Simulation summary

We ran r2SCAN on the coincidence interface of Si-terminated CoSi2(111) with Ru(0001) (7:13 surface unit cells, twist angle 5.2°, in-plane strain in Ru of 2% and 2%) (remark: an idealized interface) and found that its shortest Co-Ru distance across the interface is 2.70 Å and its shortest Si-Ru distance across the interface is 2.28 Å.